Simulation summary

Compound, Space group, System, Method, Remark, Result
bare (110) face of molybdenum, -, "trimethylgallium adsorbed on a full inhibitor layer of aniline (bound by aniline → C6H6N* + ½ H2; 2.6 per nm²), slab cell with a surface area of 1.54 nm²", r2SCAN+rVV10, not checked against measurements, non-dissociative adsorption energy (negative if bound) -0.71 eV
cobalt metal, Fm3̄m, "Fᵢ diffusion, ferromagnetic state, at 1 bar HF and 1 bar H₂, dilute-solution approximation, ignoring compound formation", PBEsol + harmonic transition-state theory on rescaled RPBE geometries and vibrations, not checked against measurements, "log10 P (permeability in atoms/m/s, T = 100 °C) -48.0; log10 P (permeability in atoms/m/s, T = 400 °C) -18.6; log10 P (permeability in atoms/m/s, T = 800 °C) -4.9"
gas-phase dissociation BEtCl⁺ → BEt + Cl⁺, -, -, ωB97M-V//ωB97X-D3(BJ), not checked against measurements, 0 K dissociation energy 10.60 eV
(3 NH₂ + 1 NH₃) per 4 top Al atoms on AlN(0001), -, "reaction NH2* + aniline → NHPh* + NH3, slab cell with a surface area of 1.00 nm²", r2SCAN+rVV10, not checked against measurements; the polar slab has an unscreened field, "reaction energy to the adsorbed products, relative to the separated reactants 0.01 eV"
amorphous Ga₂O₃ (a-Ga₂O₃), -, "O atom (bonded to 3 Ga; 3.13 Å from the defect) at an O vacancy (charge 0; the missing O was bonded to 4 Ga; nearest metals Ga at 1.5 Å, Ga at 1.8 Å, Ga at 2.3 Å, Ga at 2.3 Å and Ga at 3.4 Å)", HSE06 on r2SCAN geometries, such values missed their lab check; a learned potential made the glass, ¹⁷O quadrupolar coupling constant C_Q 5.11 MHz
wurtzite GaN:Be (18.8% of cation sites) with compensating N vacancies (6.25% of N sites), -, "fully relaxed, single Ga₃₉Be₉N₄₅ SQS", GGA-PBEsol, the same calculation in r2SCAN+rVV10 missed its lab check, "ordinary component of the high-frequency dielectric tensor, E ⊥ c 5.72; out-of-plane optical dielectric constant (parallel to c) 5.88"
Al3Sc, Pm-3m, "free-standing 0.46 nm diameter [111] nanowire, 7 atoms per repeat, as Al5Sc2", PBEsol on rescaled r2SCAN geometries, "partly reconstructed from the ideal cut; its moments gain little, and may vanish with more k-points", Fermi-level DOS per atom 0.810 states/(eV atom)
"thermal ALD of Ir on Ir(111) from Ir(cod)Cp, then HI, then H2", -, "doses: 10 Pa for 2 s then 100 Pa for 10 s then 100 Pa for 10 s, with 5 s purges, cod: 1,5-cyclooctadiene", a mean-field microkinetic model on r2SCAN+rVV10//rev-vdW-DF2 (worse than guessing on published processes), "this model missed its lab check; the model has no sink for the precursor's carbon, so any that stays limits growth; no growth of Ir; that may be false, as this functional puts deposition too far uphill", net growth per cycle (GPC) of Ir at 100 °C 0.00 atoms/nm²; net growth per cycle (GPC) of Ir at 200 °C 0.00 atoms/nm²; net growth per cycle (GPC) of Ir at 300 °C 0.14 atoms/nm²
amorphous InGaZnO_x (In/Ga/Zn molar ratio 3/1/1), -, "O atom (bonded to 3 In and 1 Zn; 2.93 Å from the defect) at an O vacancy holding one H (charge -1; as H on metal; the missing O was bonded to 2 In and 1 Ga; nearest metals Ga at 1.9 Å, In at 2.2 Å, In at 2.5 Å, In at 3.5 Å and In at 3.7 Å)", HSE06 on r2SCAN geometries, "such values missed their lab check; a learned potential made the glass; it may ionize in a larger cell; metals trap two of the electrons, and in HSE06 such forms are almost never as stable as charge +1", ¹⁷O quadrupolar coupling constant C_Q 3.52 MHz
amorphous In-Zn oxide (In:Zn = 2:1), -, "O atom (bonded to 2 In and 1 Zn; 2.47 Å from the defect) at interstitial H (charge -1; as H on metal; nearest metals Zn at 1.7 Å, In at 1.8 Å, Zn at 3.0 Å, In at 3.2 Å and In at 3.3 Å)", HSE06 on r2SCAN geometries, such values missed their lab check; a learned potential made the glass; usually not the lowest form at this charge, ¹⁷O quadrupolar coupling constant C_Q 3.60 MHz
gas-phase dissociative ionization e⁻ + WCpH2 → WCpH + H⁺ + 2 e⁻, -, -, r2SCAN-D4//ωB97X-D3(BJ), not checked against measurements; a ground state's spin is unsure, thermochemical threshold Eth(0 K) 16.60 eV
clean Si(001)-2×1, -, "reaction H2O(g) → OH* + H* (dissociative adsorption; OH goes to the Si atom and H to the Ge atom) at neighbouring atoms of two dimers in one row (bare Si and bare Ge), 2.36 nm² cell", r2SCAN+rVV10, this method missed its lab check on barriers; the path was followed in a higher electronic state, relative energy of the transition state (zero = separated reactants) -0.47 eV; reverse reaction barrier 1.69 eV
"SiF2 adsorbed on fluorinated α-Al2O3(0001), with 15.3 bridging F per nm²", -, "coverage 0.73 per nm², intact", r2SCAN+rVV10, -, sum of the net atomic Bader charges over the adsorbate 0.02 e; ΔE_vac on adsorption -0.02 eV
amorphous SiO₂ with 4.1 OH/nm², -, "reaction O-H* + MoCl5 → O-MoCl4* + HCl at a full inhibitor layer of 1,3-dimethylimidazol-2-ylidene (bound by IMe + H* → C5H9N2*; 0.7 per nm²), slab cell with a surface area of 1.45 nm²", r2SCAN+rVV10, one patch of a glass that a learned potential made; the slab has a lower form, d(H–Cl) of the reacting pair at the TS 1.45 Å; d(Mo–O) of the reacting pair at the TS 2.02 Å; d(O–H) of the reacting pair at the TS 1.34 Å; d(Mo–Cl) of the reacting pair at the TS 3.02 Å
an intermediate of the gas-phase ligand exchange Ta((CH3)3CN)(N(CH3)2)3 + AlH3 → TaH((CH3)3CN)(N(CH3)2)2 + AlH2(N(CH3)2), -, "singlet, with both the old and the new bonds", r2SCAN-D4//ωB97X-D3(BJ), not checked against measurements, relative enthalpy at 298 K (vs. separated reactants) -157.5 kJ/mol
cubic indium sesquioxide, -, "Fe_In center, charge +2, spin 3/2, on the In site with 6 O at a mean 2.18 Å, about S6 symmetry, nucleus: In with 6 O at 2.10 to 2.33 Å, 3.33 Å from the atom with the most spin, mean of 6 alike", PBEsol on HSE06 geometries, "the sign means little, as η is near 1", e²Qq/h of ¹¹⁵In 164 MHz